At the HSE06 level, orthorhombic GaSbTe<sub>2</sub> (Pnma) shows a theoretical lowest direct bandgap of 0.92 eV and a theoretical E<sub>gap</sub> with SO coupling of 0.82 eV.